Computed values

[r2SCAN] Th8Zn5Ga3Si10 (space group Amm2), (001) surface: specific surface energy = 0.94 J/m²
[r2SCAN] Mg3Hf2Ta2N8 (space group C2/m), (021) surface: specific surface energy = 2.02 J/m²
[r2SCAN] CaUO4 (space group R-3m): shear modulus = 67 GPa, E = 175 GPa
[r2SCAN] monoclinic ordered NiGe0.8Si0.2 (space group P21/c): density ρ = 7.81 g cm⁻³, decomposition energy ΔE_d (compound minus competing phases) = 19 meV per atom, cohesive energy = 4.64 eV atom⁻¹, N(E_F) = 0.28 per eV per atom
[r2SCAN] tetragonal Pd2Y3 (space group P4/mbm), ISPIN = 1: V/N = 24.1 Å³ per atom
[r²SCANh] triclinic Ta4Ti6Hg4O25 (space group P-1): heat of formation = -2.70 eV atom⁻¹
[r2SCAN] hexagonal Pd2KGe (space group P63/mmc): bulk modulus B_0 = 43 GPa
[r2SCAN] cubic Ir3Pb3O11 (space group Pn-3): heat of formation = -0.99 eV atom⁻¹
[HSE06] triclinic MoW3Al2Cu2O16 (space group P1): calculated minimum direct energy gap = 1.89 eV, calculated E_g (with SOC) = 1.81 eV, density ρ = 7.05 g cm⁻³, decomposition energy ΔE_d (compound minus competing phases) = 69 meV per atom
[r2SCAN] Hf5Zr6N15 (space group C2/m): shear modulus = 108 GPa, E = 272 GPa
[optB88-vdW] rhombohedral Al2MgTe4 (space group R-3m): magnetization M = 0.00 μB per atom
[r2SCAN] rhombohedral Bi2Se3O12 (space group R-3): heat of formation = -0.88 eV atom⁻¹
[r2SCAN] tetragonal SrNa2GeS4 (space group I-42m): magnetization M = 0.00 μB per atom
[r²SCAN+rVV10] monoclinic Pd2SeO6Te (space group Pm): density ρ = 5.65 g cm⁻³, decomposition energy ΔE_d (compound minus competing phases) = 44 meV per atom, cohesive energy = 3.87 eV atom⁻¹
[r²SCAN+rVV10] hexagonal Mg2BN2F (space group P-6m2): heat of formation = -1.78 eV atom⁻¹
[r2SCAN] rhombohedral Sn26Pd27Zr25 (space group R3): heat of formation = -0.81 eV atom⁻¹